compound	symmetry	method	G-modulus [GPa]	E-modulus [GPa]
calcium metavanadate (CaV2O6)	C2/m, monoclinic	r2SCAN+U	29	69